DFT results

crystal	symmetry	system	functional	remark	result
SnS2	P-3m1	1T polytype, in shear on (0001) along [2-1-10], other stresses relaxed	optB88-vdW	the indices depend on the axes' setting, which may be turned 180° about c from the usual one	Cauchy shear stress at 1.4% shear strain 0.13 GPa; Cauchy shear stress at 3.5% shear strain 0.30 GPa; Cauchy shear stress at 5.2% shear strain 0.41 GPa; Cauchy shear stress at 6.1% shear strain 0.45 GPa; Cauchy shear stress at 7% shear strain 0.47 GPa; Cauchy shear stress at 8.8% shear strain 0.49 GPa
Pd2Al3	No. 164	D513, (10-11) plane sheared toward [-12-10], other stresses relaxed	RPBE	the indices depend on the axes' setting, which may be turned 180° about c from the usual one; past the first instability in r2SCAN	Cauchy shear stress at 24.5% shear strain 11.1 GPa; Cauchy shear stress at 28% shear strain 10.8 GPa